DFT results

formula; space group; functional; result
quadruple perovskite YCu3Fe4O12; Im-3; r²SCAN+U; "band-gap shift per unit pressure -7.2 meV/GPa; calculated band gap volume deformation potential 1.52 eV; calculated V(∂Eg^dir/∂V) 1.68 eV; logarithmic volume derivative of the magnetic moment 0.14; bulk modulus (K) 211 GPa"
Ag2Zn3Al2; C2/m; r²SCAN; "mean Ag Bader volume 20.2 Å³; mean Zn Bader volume 14.8 Å³; mean Al Bader volume 12.4 Å³"
B2Co3Ho; P6/mmm, No. 191; r²SCAN; DOS at the Fermi level 0.32 per eV per atom
CrZr4; I4/m, No. 87; r²SCAN; ρλ along the worst axis 21.3 ×10⁻¹⁶ Ω m²
Au2LaSn2; P2_1/m, No. 11; r²SCAN; mean imaginary dielectric constant ε₂ due to interband transitions at wavelengths of 800 to 2500 nm 36
Cl8Ga2InRb; P-3, No. 147; r²SCAN+rVV10; energy separation between the two highest valence bands 1.23 eV
AsGa3Ni12; P4/mmm, No. 123; r²SCAN; enthalpy of formation -0.25 eV/atom
BaPdSb3; Cmcm, No. 63; r²SCAN+rVV10; "electron occupation of the 5p subshell per barium atom 6.0; barycentre of the filled part of the Ba 5p band referenced to the Fermi energy -14.06 eV; electron occupation of the 4d subshell per palladium atom 9.4; barycentre of the filled part of the Pd 4d band referenced to the Fermi energy -3.42 eV; electron occupation of the 5s subshell per antimony atom 1.8; barycentre of the filled part of the Sb 5s band referenced to the Fermi energy -9.35 eV"
IrLi4MnO6; C2, No. 5; HSE06; calculated smallest direct gap 1.61 eV
Ca4InIr; P-1, No. 2; r²SCAN; Fermi-level density of states g(EF) in the presence of SOC 0.40 per eV per atom
La6P3TeSe2; C2/m; r²SCAN+rVV10; "ε2 at 0.5 eV excluding the intraband (Drude) term 6.4; ε2 at 0.75 eV excluding the intraband (Drude) term 10; ε2 at 1 eV excluding the intraband (Drude) term 3.7; ε2 at 1.25 eV excluding the intraband (Drude) term 1.6; ε2 at 1.5 eV excluding the intraband (Drude) term 0.92; ε2 at 2 eV excluding the intraband (Drude) term 0.98"
Au4In3Sb3; P3m1, No. 156; r²SCAN; incompressibility 78 GPa
CoRu2Sc4Sn; R-3m, No. 166; r²SCAN; "electron occupation of the 3d subshell per scandium atom 1.9; barycentre of the filled part of the Sc 3d band referenced to the Fermi energy -1.97 eV; electron occupation of the 3d subshell per cobalt atom 7.8; barycentre of the filled part of the Co 3d band referenced to the Fermi energy -1.95 eV; electron occupation of the 4d subshell per ruthenium atom 7.5; barycentre of the filled part of the Ru 4d band referenced to the Fermi energy -2.01 eV"
Ca3Rh4Sb4; Immm, No. 71; r²SCAN; "volume-normalised absorption cross-section of a small spherical particle in water over 400–700 nm 19 μm²/μm³; volume-normalised absorption cross-section of a small spherical particle in water over 700–1350 nm 7.5 μm²/μm³"
AgF8IrLi2; Cmmm, No. 65; r²SCAN; "electron occupation of the 4d subshell per silver atom 9.4; silver 4d band centre (filled states only, valence band top at zero) -2.73 eV; electron occupation of the 5d subshell per iridium atom 6.4; iridium 5d band centre (filled states only, valence band top at zero) -3.62 eV; electron occupation of the 2p subshell per fluorine atom 5.6; fluorine 2p band centre (filled states only, valence band top at zero) -4.44 eV"
F6FeKSr; P312, No. 149; r²SCAN+U; "shortest Fe–F distance 1.96 Å; shortest Sr–F distance 2.45 Å; shortest K–F distance 2.54 Å"
LaMoO6Sr2; C2/m, No. 12; r²SCAN+U; calculated smallest direct gap 1.32 eV
Cu2AuSn; Ama2; r²SCAN; "optical reflectivity R at 450 nm 61 %; optical reflectivity R at 550 nm 66 %; optical reflectivity R at 633 nm 67 %; optical reflectivity R at 650 nm 67 %"
F6NpRb3; P2_1/c, No. 14; r²SCAN+U; "shortest Np–F distance 2.31 Å; shortest Rb–F distance 2.72 Å"
Hf4N5Nb; I4/m, No. 87; r²SCAN; "ε2 at 0.5 eV excluding the intraband (Drude) term 22; ε2 at 0.75 eV excluding the intraband (Drude) term 35; ε2 at 1 eV excluding the intraband (Drude) term 26; ε2 at 1.25 eV excluding the intraband (Drude) term 72; ε2 at 1.5 eV excluding the intraband (Drude) term 35; ε2 at 2 eV excluding the intraband (Drude) term 9.8"
MnN3Zn2; Cmc2_1, No. 36; r²SCAN shifted to the HSE06 gap; "calculated absorption onset energy minus bandgap 0.10 eV; direct absorption onset at α = 10 μm⁻¹ 2.33 eV; α_dir(589 nm) 7.5 per μm; ideal solar cell efficiency for a 0.5 μm thick absorber with direct absorption only 27.9 %"
C4H3BrN2; P2_1/c, No. 14; r²SCAN+rVV10; "mean C Bader volume 9.0 Å³; mean H Bader volume 6.1 Å³; mean N Bader volume 15.6 Å³; mean Br Bader volume 33.8 Å³"
MnS2Sb; R-3m, No. 166; r²SCAN; Fermi-level density of states g(EF) in the presence of SOC 0.47 per eV per atom
Co4MgSc; F-43m, No. 216; r²SCAN; "Re(ε) at 633 nm -12; absorptive part ε2 of the complex permittivity for 633 nm light 20"